Simulation summary

Sr3Ni3Ga4 (11-20) surface [#160], 20.5 Å film
functional: DFT (r2SCAN)
E_surf: 1.06 J/m2

HfMnIrRh (110) surface [#216], 6.6 Å film
functional: DFT-PBEsol
E_surf: 2.14 J/m2